Computed values

## CuInSb [I4mm]
HSE06 results
theoretical band-gap energy: 0.00 eV

## PbSn<sub>5</sub>Se<sub>6</sub> [C2/m]
PBEsol results
theoretical band-gap energy: 0.00 eV

## Li<sub>6</sub>TaBiO<sub>8</sub> [Fmm2]
evGW0@r²SCAN results
theoretical band-gap energy: 4.90 eV

## In<sub>3</sub>Sc<sub>2</sub>N<sub>5</sub> [C2/m]
GW (G0W0@HSE06) results
theoretical band-gap energy: 2.42 eV

## Zn<sub>2</sub>GaMg [Pmma]
HSE06 results
theoretical band-gap energy: 0.00 eV

## C<sub>2</sub>Cl<sub>4</sub>N<sub>3</sub>P [Cmcm], under 8 GPa pressure
GW (G0W0@HSE06) results
theoretical band-gap energy: 5.60 eV

## Mg<sub>6</sub>Cd<sub>2</sub>Zn<sub>4</sub>Te<sub>3</sub>S<sub>9</sub> [Pm]
LDA results
theoretical band-gap energy: 0.43 eV

## FeCo4Ni8 [C2/m], at 6 GPa
HSE12 results
theoretical band-gap energy: 0.00 eV

## tin(II) telluride [Pnma]
SCAN results
theoretical band-gap energy: 0.22 eV
measured: SnTe (Fm-3m): band gap 0.3 eV (0 K)

## MgAlInGeO<sub>6</sub> [R3]
HSE06 results
theoretical band-gap energy: 4.95 eV

## C<sub>16</sub>H<sub>11</sub>BrO [P2<sub>1</sub>/c], under 3 GPa pressure
HSE06+D3 results
theoretical band-gap energy: 2.48 eV

## LuCu<sub>6</sub>Se<sub>8</sub> [Fm-3m]
HSE06 results
theoretical band-gap energy: 0.00 eV

## HfSi<sub>5</sub>N<sub>8</sub> [I-4]
DD-RSH-CAM results
theoretical band-gap energy: 5.38 eV

## famatinite (Cu<sub>3</sub>SbS<sub>4</sub>)
HSE06 results
remark: doubtful
theoretical band-gap energy: 0.48 eV
measured: band gap 0.74 eV (famatinite, 298 K)

## Nb<sub>2</sub>Ni<sub>2</sub>Zn<sub>3</sub> [C2/m], uniaxially strained by +2% along [010]
PBEsol results
theoretical band-gap energy: 0.00 eV

## CaBi2HfO6 [P-6m2]
LDA results
theoretical band-gap energy: 0.63 eV

## Hf<sub>4</sub>ZrS<sub>10</sub> [C2/m], under +1.5% shear between [010] and [001]
HSE06+D3(BJ) results
theoretical band-gap energy: 1.76 eV

## C<sub>4</sub>H<sub>6</sub>N<sub>2</sub>S<sub>2</sub>Sn [Pmmn], under 1 GPa pressure
HSE06+D3 results
theoretical band-gap energy: 4.97 eV

## ScAgHfTe4 [Imma]
LDA results
theoretical band-gap energy: 0.00 eV

## C<sub>4</sub>H<sub>5</sub>N<sub>3</sub>Se<sub>5</sub> [P-1]
rVV10 results
theoretical band-gap energy: 0.82 eV

## C<sub>4</sub>H<sub>5</sub>N<sub>3</sub>Se [P-1], under 4.5 GPa pressure
HISS results
theoretical band-gap energy: 4.41 eV

## Na<sub>2</sub>YLaO<sub>4</sub> [P2/m]
DD-PBE0 results
theoretical band-gap energy: 6.25 eV

## MgAg<sub>2</sub>HfSe<sub>4</sub> [I-4]
HSE06 results
theoretical band-gap energy: 2.80 eV

## PtNi<sub>2</sub>Te<sub>3</sub>Se<sub>3</sub> [R3]
TM results
theoretical band-gap energy: 0.00 eV